Sr-Zn compound Sr2Zn [I4/mcm, No. 140] / OFR2 / theoretical E_gap: 0.00 eV
CdIn4P4S [R3m] / r2SCAN / formation enthalpy: -0.46 eV atom⁻¹